formula	space group	system	method	remark	highest zone-center phonon frequency [cm-1]
CuAl	P4/mmm	(001) plane strained biaxially by +1.5%	vdW-DF-cx	without LO-TO splitting	276
Mg4As2S	P-6m2	-	revPBE+D3(BJ)	without LO-TO splitting	458
MoSeTe	-	two-dimensional structure, under an in-plane biaxial strain of +1%	SevenNet-0 (machine-learned potential)	without LO-TO splitting	276
NiCoFe	I4mm	-	PET-OMat-S (machine-learned potential)	without LO-TO splitting	262
In3PAs2	P3m1	-1% uniaxial deformation along [0001]	PET-OMat-S (machine-learned potential)	without LO-TO splitting	295
ordered Cd0.5Hg0.5Te	P3m1	-	PBEsol+D3	without LO-TO splitting	160
YIn2GaP4	Pmm2	-	MACE-MPA-0 (machine-learned potential)	without LO-TO splitting	268
ZnSrAsI	Pmm2	-	MACE-MPA-0 (machine-learned potential)	doubtful: it relaxed to a cell whose proportions differ from the given one's by over 8%; without LO-TO splitting	269